formula	symmetry	case	method	remark	result
Au3 Nb1	P4/mmm	Ag_{Au} defect (next to 8 Au and 4 Nb), 1 out of 24	r2SCAN+SOC	-	DOS near EF (about ±0.4 eV) 0.530 states/eV per atom
Ge1 Hg1 Se1	P2_1/m	(100)-oriented surface, 3.9 Å thick film	SCAN+rVV10	-	conduction band minimum below the vacuum level 3.98 eV
half-Heusler NiMnSb	F-43m	(110) surface, 4.1 Å film	GGA-PBEsol	-	DOS near EF (about ±0.2 eV) 0.625 states/eV per atom; spin polarization P close to the Fermi level 66.12 %; largest atomic spin magnetic moment 3.726 μB
Ir1 Rh2 Ta3	P4/mmm	(101)-oriented surface, 11.0 Å thick film	r²SCAN	-	electron work function 4.32 eV
ordered Hg0.75Cd0.25Se0.125S0.375Te0.5	Pm	-	GGA-PBEsol	-	energy relative to the composition-weighted average of Hg3CdSe2Te2 and Hg3CdS2Te2 in their R3m forms -2.395 meV/atom
Al3 Y4 Zn1	P4/mmm	-	SG4	-	elastic stiffness coefficient c33 79.28 GPa; elastic stiffness coefficient c44 68.29 GPa; Poisson's ratio νH in the Hill approximation 0.277
Pt3 Ti1	I4/mmm	(100)-oriented surface, 5.8 Å thick film	r²SCAN	-	DOS near EF (about ±0.2 eV) 1.028 states/eV per atom
Hf2 Pt1 S2 Se4	Cm	-	DFT-LDA	doubtful: it includes the strain energy of another functional's geometry	enthalpy of formation -1.11 eV atom⁻¹